compound	space group	system	theory	remark	result
diffusion of the O self-interstitial along the (120) twin boundary in monoclinic HfO2	-	defect charge state -2	DD-PBE0	the same calculation in r2SCAN missed its lab check; no finite-size charge correction; may depend on the cell's width	migration barrier (in the plane, perpendicular to [001]) 1.39 eV; migration barrier in the easiest direction minus the bulk's 0.08 eV
titanium at the coherent Ir(111)//Ru(0001) interphase boundary	-	most stable site, one solute atom per 0.77 nm², matched at 1:1 surface cells, rotated by 0°, Ru strained by 0.5% and 0.5%	r2SCAN meta-GGA	an idealized interface, with no sites tried inside the Ru	shortest Ti-Ir distance from the solute 2.70 Å; Bader charge of the Ti solute 1.61 e; Voronoi volume of the Ti solute 14.1 Å³
GaN	-	(Fe_Ga + In_Ga) complex, total magnetic moment 5 μB for q = 0 and 4 μB for q = -1, metastable configuration at q = -1	HISS	such values missed their lab check	relaxation energy (charge 0, from the geometry of charge -1) 0.63 eV; Huang Rhys factor (charge 0, from the geometry of charge -1) 8.6; effective phonon energy (charge 0, along the 0/-1 configuration coordinate) 68 meV; relaxation energy (charge -1, from the geometry of charge 0) 0.61 eV; Huang Rhys factor (charge -1, from the geometry of charge 0) 8.8; effective phonon energy (charge -1, along the 0/-1 configuration coordinate) 63 meV
Pb solute atom in the [001]-tilt Σ5 (210) symmetric grain boundary of bcc Mo	-	A = 0.89 nm² per solute	r2SCAN meta-GGA	only its sign was checked against measurements	Rice-Wang change in the work of separation per solute atom (negative if embrittling) (solute at its most stable site on either fracture surface) -2.75 eV; change in the work of separation per area (solute at its most stable site on either fracture surface) -0.50 J/m²
amorphous ternary oxide containing indium and zinc in a mole ratio of 1 to 3	-	Zn atom (bonded to 4 O and 1 H; to 4 O without the defect; 1.79 Å from the defect) at an O vacancy with one H 2.4 Å away (charge -1; as H on metal; the missing O was bonded to 1 In and 3 Zn; the metals nearest to the vacant site are In at 1.7 Å, Zn at 1.8 Å, Zn at 2.0 Å, Zn at 2.3 Å and In at 3.3 Å)	r2SCAN meta-GGA	not checked against measurements; a learned potential made the glass; it may ionize in a larger cell; metals trap two of the electrons, and in HSE06 such forms are almost never as stable as charge +1; without the cell's charged background, about 0.2 eV higher per unit of positive charge; with the core hole its sign may differ	initial-state Zn 1s binding-energy shift (relative to its element's mean in the defect-free film) 0.31 eV; initial-state Zn 1s binding-energy shift (relative to the same atom without the defect) -0.43 eV
solid Al3(C6H18PSi2)3H6 (C6H18PSi2 has SMILES C[Si](C)(C)[P-][Si](C)(C)C)	-	molecular crystal, space group P63	PBE0-D4//rev-vdW-DF2	the same calculation in rev-vdW-DF2 missed its lab check on differences between like compounds; melting and decomposition are ignored; this method overstates metal-organics' vapor pressures, on average over tenfold	log10 of the vapor pressure in Pa (25 °C) -5.5; log10 of the vapor pressure in Pa (200 °C) 3.5; log10 of the vapor pressure in Pa (250 °C) 4.9; log10 of the vapor pressure in Pa (300 °C) 6.1; sublimation temperature at a vapor pressure of 1 Torr 434 K
C	Fd-3m	Cd on C's site, charge -1, spin 1/2, about C3v symmetry, nucleus: C with 4 C at 1.52 to 1.54 Å, 3.67 Å from the atom with the most spin, mean of 3 alike	r²SCAN on HSE06 geometries	-	net spin on the atom (in its Voronoi cell) 0.009 electrons
gaseous Zn((CH3)3CNH)(C2H5)	-	-	ωB97X-D3(BJ)	-	dipole moment 0.20 D
amorphous indium gallium zinc oxide with an atomic ratio of In:Ga:Zn = 1:3:6	-	Zn atom (bonded to 4 O; 3.86 Å from the defect) at interstitial H (charge -1; as H on metal; nearest metals Zn at 1.6 Å, Zn at 1.8 Å, Ga at 2.5 Å, Zn at 3.1 Å and Zn at 3.3 Å)	LAK on r²SCAN geometries	such values missed their lab check; a learned potential made the glass; usually not the lowest form at this charge	quadrupole coupling C_Q of ⁶⁷Zn -17.7 MHz
luzonite AlAs4Ga3	-	point defect Mg_Ga, ordered alloy, at the chemical-potential limit that minimizes the defect formation energy, μ_Mg = -1.28 eV and μ_Ga = -0.85 eV referenced to the elements	r²SCAN with HSE06 band edges + a hydrogenic model with r²SCAN's band mass	not checked against measurements	formation energy with Fermi level at valence band top (charge 0) 1.13 eV
reaction Sc(Me-amd)3* → Sc(Me-amd)2* + Me-amd* on Al/Sc-terminated Al3Sc(111) precovered with 2.0 Me-amd per nm²	-	2.03 nm² cell, Me-amd: N,N'-dimethylacetamidinate	optB88-vdW//rev-vdW-DF2	the same calculation in rev-vdW-DF2 missed its lab check on clean surfaces' barriers; the layer rearranges into a higher form than its reference, and a lower one may exist; it binds differently on the clean surface	energy of the transition state less that on the clean surface, both relative to the gas 2.43 eV
NiCl2* dissociation to NiCl* + Cl* on the (100) face of Ni-terminated δ-Ni2Si, axes chosen so that b < a < c, carrying 11.5 H per nm²	-	1.05 nm² surface supercell	optB88-vdW//rev-vdW-DF2	this method puts whole depositions too far uphill; the layer rearranges into a higher form than its reference, and a lower one may exist	reaction energy (each species adsorbed separately) -0.57 eV